DFT results

In the lab, TiLaO3 (phase not stated) shows a saturation moment per atom of 0.0014 μB (4.2 K, weak ferromagnet). We ran PBEsol on rhombohedral TiLaO3 [R-3, #148] and found that its net magnetization is 0.2 μB/atom.